Computed values

1. amorphous SiO2 with a surface OH density of 4.1 nm⁻², reaction O-H* + Si2H6 → O-SiH2(SiH3)* + H2 (first ligand exchange), periodic cell with a 1.45 nm² cross section: RPBE//r²SCAN+rVV10 (remark: r2SCAN+rVV10 missed its lab check on barriers; one patch of a glass that a learned potential made) activation energy from the adsorbed state 1.83 eV, ETS relative to the separated reactants 2.01 eV, reverse barrier from the adsorbed products 2.25 eV, overall barrier Eb (biggest climb from any state to a downstream state, up to and including desorption) 2.01 eV
2. β-Si3N4 (0001) facet functionalized with NH2 at 6.0/nm² and NH at 6.0/nm², surface N atom (bonded to 3 Si; 1.2 Å below the surface's top heavy atom; one of 3 alike): r²SCAN on r²SCAN+rVV10 geometries ground-state q_Bader(N) -2.31 e, Bader charge of N with the core hole (hole charge included) -1.72 e
3. bond scission of adsorbed SiF(CH3)2 that gives Si(CH3)2* and F* on iridium (111): harmonic transition-state theory on r²SCAN+rVV10//rev-vdW-DF2 (remark: the same calculation in rev-vdW-DF2 missed its lab check on barriers) log10 of the forward rate constant in s⁻¹ at 200 °C -0.5, log10 of the forward rate constant in s⁻¹ at 300 °C 1.8, log10 of the forward rate constant in s⁻¹ at 400 °C 3.5, log₁₀(k_−1/s⁻¹), reverse step, per site with θ = 1 for each reacting adsorbate, T = 300 °C 9.9
4. clean Cu(111), surface Cu atom (bonded to 9 Cu, and to 2 C of the adsorbate; 0.2 Å above the adsorbate-free surface's top heavy atom) beside intact adsorbed C2H4, surface concentration Γ = 1.14 nm⁻²: r²SCAN+rVV10 smallest bonded Cu–Cu distance 2.54 Å, max. Cu-Cu bond distance 2.62 Å, substrate–adsorbate bond distance d(Cu–C) 2.19 Å
5. breakup of the free negative ion GaClBr2⁻ into GaClBr⁻ and Br fragments: ωB97M-V//ωB97X-D3(BJ) (remark: not checked against measurements) D(0 K) 2.29 eV
6. bond scission of adsorbed HN(CH3)2 that gives N(CH3)2* and H* on molybdenum (321): rev-vdW-DF2 (remark: not checked against measurements) ΔE of reaction with adsorbates at infinite separation -1.21 eV
7. 2L MoSe2 (R-type, AbA BcB → AbA CaC sliding), biaxial strain of -1%, stacking sequence read from the bottom up, capital letters denote anions: LDA (remark: not checked against measurements; the LDA lacks long-range dispersion) binding energy between the layers 12.82 meV/Å²
8. H-terminated Si0.5Ge0.5(100)-(2×1) with one H per dimer atom, reaction Si-H* + SiH(NMe2)3 → Si-SiH(NMe2)2* + HNMe2 (ligand exchange on a hydrogen-ended surface), 1.22 nm² slab cell: HSE06-D3(BJ)//r²SCAN+rVV10 (remark: not checked against measurements; includes a rearrangement after desorption; one random arrangement of the alloy) max(Ej − Ei) over all states i and later states j of the reaction path, including the desorbed state 1.08 eV
9. gaseous NbOCl⁻, quartet, anion of: chlorooxoniobium: ωB97M-V//ωB97X-D3(BJ) (remark: the doublet is spin-contaminated, so the true gap may differ much) electronic spin-state splitting E_doublet − E_quartet 0.24 eV
10. InGaZnO4 quenched into the amorphous state at 3 K ps⁻¹, In atom (bonded to 6 O; 2.63 Å from the defect) at interstitial H (charge -1; as a hydroxyl; nearest metals Zn at 2.3 Å, Zn at 2.5 Å, In at 2.6 Å, In at 2.6 Å and Ga at 3.0 Å): LAK on r²SCAN geometries (remark: such values missed their lab check, which had only other elements; a learned potential made the glass; it may ionize in a larger cell; metals trap two of the electrons, and in HSE06 such forms are almost never as stable as charge +1) ¹¹⁵In NQCC (C_Q) 204 MHz
11. gaseous Fe(allyl), name: (allyl)iron: PBE0-D3(BJ)//ωB97X-D3(BJ) (remark: not checked against measurements; a ground state's spin is unsure) vertical ionization potential 6.71 eV, IE_ad 6.63 eV, electron affinity at the fixed neutral geometry 0.65 eV, adiabatic electron affinity Eea 0.77 eV
12. clean RuAl(110) slab, C atom (bonded to 3 H and C; one of 3 alike) of intact adsorbed tBuNH2, surface concentration Γ = 1.00 nm⁻²: r²SCAN ΔSCF on r²SCAN+rVV10 geometries (remark: not checked against measurements) core-level C 1s binding-energy shift (relative to C bonded to 3 H and C in gaseous tBuNH2, after adding the adsorbate-free surface's work function) -0.91 eV, initial-state part of the C 1s shift (relative to C bonded to 3 H and C in gaseous tBuNH2, after adding the adsorbate-free surface's work function) 1.52 eV, final-state (screening) part of the C 1s shift (relative to C bonded to 3 H and C in gaseous tBuNH2, after adding the adsorbate-free surface's work function) -2.43 eV